{"formula": "Ag2CdGeTe4", "sg": "P-421m", "xc": "r2SCAN+rVV10", "bulk modulus K [GPa]": 46}
{"formula": "Li2Ba2Mn6P4OSe2", "sg": "I4/mmm", "xc": "DFT (r2SCAN)", "bulk modulus K [GPa]": 59}
{"formula": "Re2OsC", "sg": "P6_3mc, hexagonal", "xc": "DFT (r2SCAN)", "bulk modulus K [GPa]": 417}
{"formula": "CdNiO2", "sg": "R-3m, rhombohedral", "xc": "DFT (r2SCAN)", "bulk modulus K [GPa]": 178}
{"formula": "CaIn2As2", "sg": "R-3m, rhombohedral", "xc": "r2SCAN+rVV10", "bulk modulus K [GPa]": 55}
{"formula": "Ni4FeO5", "sg": "I4/m, tetragonal", "xc": "r2SCAN+U", "bulk modulus K [GPa]": 205}
{"formula": "Mg2V3O8", "sg": "P6_3mc, hexagonal", "xc": "r2SCAN+U", "bulk modulus K [GPa]": 152}
{"formula": "AlPO4", "sg": "P21/c", "xc": "DFT (r2SCAN)", "bulk modulus K [GPa]": 56, "expt.": "AlPO4 (berlinite, P3121): bulk modulus 29.3 GPa (single crystal, 298 K, adiabatic)"}
{"formula": "ZnMo2O7", "sg": "R-3, rhombohedral", "xc": "DFT (r2SCAN)", "bulk modulus K [GPa]": 19}
{"formula": "B2 TiBe", "xc": "DFT (r2SCAN)", "bulk modulus K [GPa]": 130}
{"formula": "CoRh2", "sg": "Pnma, orthorhombic", "xc": "DFT (r2SCAN)", "bulk modulus K [GPa]": 250}
{"formula": "MnCo4Al3", "sg": "Pmmm, orthorhombic", "xc": "DFT (r2SCAN)", "bulk modulus K [GPa]": 172}